[DFT-HSE06] BaSeS (space group Cc) (remark: doubtful: it includes the strain energy of another functional's geometry): formation energy referenced to the C2/c phases of BaS2 and BaSe2 = 22.12 meV atom⁻¹
[RPBE] B19 AuTi martensite, (110) face, 7.3 Å film: vacuum work function = 3.85 eV
[PBEsol+D3] Al2CS (space group R3m), P substituting for C, under -3.6% of biaxial strain in the (0001) plane (on the ordered crystal's own axes), 1 in 7 (remark: doubtful: it includes the strain energy of another functional's geometry): energy of substitution = -0.24 eV
[PET-OMAD-S (machine-learned potential)] AlInNSb (space group P3m1), (11-20) face, 5.8 Å film: surface energy γ = 0.40 J/m2
[rVV10] PbGeBr2I2 (space group P2/m): lowest ω_opt(Γ) (< 0 if imaginary) = -40.58 1/cm
[PBE+D3(BJ)] Al4Ga2P3Sb3 (space group Pm): hole effective mass (harmonic mean over directions) = 0.199 m_0
[DFT-HSE06] Al2NP (space group R3m), Al-site Mg (4-fold site), 1 in 14 (remark: doubtful: the step to a band edge, which was taken from another method's bands, may not hold here): calculated energy separation between the highest filled and lowest empty states = 0.000 eV
[DFT-PBE] NbN (space group Amm2), neutral N monovacancy, under -0.75% of biaxial strain in the (11-20) plane, 32-atom cell: density of electronic states g(E) within roughly 0.4 eV on either side of the Fermi level = 0.250 states/eV per atom
[DFT-PBEsol] SiGe5N8 (space group Pm), O substituting for N (site 1 of 8), 1 in 16: energy of substitution = -0.43 eV
[DFT-r2SCAN] Ca5Si3 (space group Fmmm), Si-site Sn (8-fold site), 1 in 12: energy of substitution = -0.95 eV
[PET-OMAD-S (machine-learned potential)] GaIn2N3 (space group Cmc21), (100) face, 10.4 Å film: surface energy γ = 1.54 J/m2
[PBE0] beta-Y2Si2O7: calculated largest spacing between adjacent energy levels near the Fermi level = 7.395 eV, calculated energy separation between the highest filled and lowest empty states = 7.395 eV
[DFT-PBEsol] Ca6Pb2NSe (space group Fm-3m), P substituting for Se, 1 in 4 (remark: doubtful): density of electronic states g(E) within roughly 0.4 eV on either side of the Fermi level = 0.416 states/eV per atom
[rev-vdW-DF2] tetragonal WSi2, (001) face, 7.8 Å film: surface energy γ = 2.63 J/m2
[DFT-PBEsol] Zn3MgO4 (space group Pm), neutral Zn monovacancy (site 2 of 3), 32-atom cell: average nearest-neighbor outward relaxation at the defect site = 0.194 angstrom, largest atomic shift in the host crystal = 0.216 angstrom
[DFT-r2SCAN] strontianite (SrCO3) (space group Pnma), (001) surface, 12.7 Å film: ionization energy = 4.79 eV
[DFT-PBEsol] Ni2GeSi (space group P21/m), (010) surface, 6.8 Å film: density of electronic states g(E) within roughly 0.2 eV on either side of the Fermi level = 0.442 states/eV per atom
[PET-OMat-S (machine-learned potential)] Al3GaPSbAs2 (space group Amm2), neutral Ga-on-Al antisite defect (next to 2 As and 2 P), 32-atom cell, from the pure elements: formation energy E_f = 0.36 eV
[LAK] BiSrBa3Sb (space group Imm2): density of electronic states g(E) within roughly 0.4 eV on either side of the Fermi level = 0.453 states/eV per atom
[RPBE] IrPd (space group R-3m), (10-11) face, 9.4 Å film: vacuum work function = 4.76 eV
[PET-OMat-S (machine-learned potential)] Ni4VZr (space group C2/m): bulk modulus B = 163 GPa
[rev-vdW-DF2] GeSb2Se4 (space group R3m), sheet, 2 layers (remark: doubtful): average spacing between neighboring layers = 13.19 angstrom
[DFT-PBEsol] GaAl3N4 (space group P-43m): highest Γ-point phonon frequency of the simulation cell = 702.6 1/cm, formation energy referenced to the F-43m phases of GaN and AlN = 0.704 meV atom⁻¹
[DFT-PBEsol] Sb4Se3Te3 (space group C2/m), (010) face, 6.2 Å film: surface energy γ = 0.47 J/m2